First-principles data

With DD-r2SCANH, we obtain for CsKSeF6 in P312 a calculated widest gap near the Fermi level of 8.594 eV and a calculated gap between filled and empty levels of 8.594 eV. Calculations on the CoMoVTi(110) surface in #216 (8.4 Å thick film) with HISS yield a work function of 4.67 eV. Calculations on Cd-site Al in CdPb$_{3}$SeTe$_{3}$ in #47 (sublattice concentration 1/4) with DFT-HSE06 yield a calculated gap between filled and empty levels of 0.000 eV. With AM05, we obtain for the Ag$_{5}$Au(110) surface in #123 (4.1 Å thick film) a work function of 4.41 eV. Calculations on Pt$_{5}$SbSi in #123 with rMS-RPBEl yield a calculated band gap of 0.00 eV. With MS-B86bl, we obtain for a neutral Pb-on-S antisite defect in Pb$_{2}$MgSSe$_{2}$ in #156 (vs. pure elements, 24 atoms/cell) a formation energy of 3.41 eV. Calculations on vanadium-site La in scheelite-type lutetium vanadate in #88 (La doping level: 25%) with DFT-r2SCAN yield a lattice constant a of 5.275 Å, a lattice constant c of 10.86 Å, a mean distance from the doped site to its 4 nearest neighbours of 2.327 Å and a change in volume per atom of 11.15 %. With r2SCAN+D4+SOC, we obtain for ordered Cs$_{0.2}$Rb$_{0.8}$Br in #71 (remark: doubtful: it includes the strain energy of another functional's geometry) a formation energy of -2.11 eV/atom. Calculations on ordered Mg$_{0.25}$Zn$_{0.75}$Se$_{0.5}$Te$_{0.25}$S$_{0.25}$ in #8 with DFT-PBEsol yield a mean distance from Te to its 4 nearest neighbours of 2.611 Å and a mean distance from S to its 4 nearest neighbours of 2.394 Å. With DFT-r2SCAN, we obtain for the Ca$_{2}$AsI(11$\bar{2}$0) surface in #166 (8.7 Å thick film) a surface energy of 0.73 J/m2. With DFT-r2SCAN, we obtain for a neutral Zn-on-Bi antisite defect (site 1 of 2) in MnBi$_{2}$ZnO$_{6}$ in #146 (vs. pure elements, 30 atoms/cell) a formation energy of 1.06 eV. With r2SCAN+D3(BJ)-ATM, we obtain for Ga-site In (site 1 of 4) in ordered GaP$_{0.25}$Sb$_{0.75}$ in #160 (sublattice concentration 1/16) a substitution energy of 0.41 eV.